Calculated properties

[GAM] hexagonal MgCu₂ in P6₃/mmc, Mn substitutional on Mg (Mn_Mg), substitution level 1/12: density of states within about 0.4 eV of the Fermi energy = 0.378 states/eV per atom, electron spin polarization in an energy window around EF = -5.69 %, M_tot per cell = 4.531 μ_B, largest single-site spin moment (m_max) = 4.117 μ_B
[MACE-MPA-0 (machine-learned potential)] orthorhombic V₃Ru₅ in Pbam, Fe substitutional on vanadium (Fe_V) (8-fold site), substitution level 1/12: ΔE_sub = 0.94 eV
[HSE06+D3(BJ)] monoclinic SnSb₃Te₆ in Cm, isolated sheet, 1 monolayer: density of states within about 0.2 eV of the Fermi energy = 0.304 states/eV per atom
[DFT (PBEsol)] orthorhombic MoReS₂Te₂ in Imm2: density of states within about 0.4 eV of the Fermi energy = 0.426 states/eV per atom
[PET-OMat-S (machine-learned potential)] triclinic Cu₅Si₂S₇ in P1, Ni substitutional on Cu (Ni_Cu) (site 3 of 3), substitution level 1/10: ΔE_sub = 0.33 eV
[PET-OMat-S (machine-learned potential)] monoclinic Fe₂In₃GaSe₈ in C2: bulk modulus K = 29 GPa
[DFT (r2SCAN)] rhombohedral BaNiCu₂ in R3m, (112̄0) surface, 6.3 Å thick: work function φ = 2.98 eV
[DFT (r2SCAN)] hexagonal Zr₂BTe in P6₃/mmc, (112̄0) surface, 9.0 Å thick: density of states within about 0.2 eV of the Fermi energy = 0.350 states/eV per atom
[DFT (PBEsol)] hexagonal GdCd₃ in P6₃/mmc, (101̄0) surface, 11.4 Å thick: work function φ = 3.27 eV
[hybrid DFT (HSE06)] triclinic Au₅Ag₂In₆Sb₂ in P1: density of states within about 0.4 eV of the Fermi energy = 0.265 states/eV per atom
[r2SCAN+D3(BJ)-ATM] Sr3MgY3S8 in R-3m, neutral C interstitial, 30-atom cell, from the pure elements (remark: doubtful: it includes the strain energy of another functional's geometry): defect formation energy = 3.38 eV
[TM] hexagonal LaPt₃Al₂ in P6/mmm, neutral Al self-interstitial (Alᵢ), simulation box of 36 atoms: density of states within about 0.4 eV of the Fermi energy = 0.427 states/eV per atom
[DFT (r2SCAN)] tetragonal YScInAl in P4mm, Cd substitutional on In (Cd_In), substitution level 1/8: ΔE_sub = 0.19 eV
[DFT (r2SCAN)] tetragonal ZrPd₇As₂ in I4/mmm, (1 0 0) surface, 6.1 Å thick: γ_surf = 1.36 J m-2
[SOGGA] β-WP₂: density of states within about 0.4 eV of the Fermi energy = 0.186 states/eV per atom
[PET-OMat-S (machine-learned potential)] ScZnIn2 in Cmcm: formation energy = -0.27 eV atom⁻¹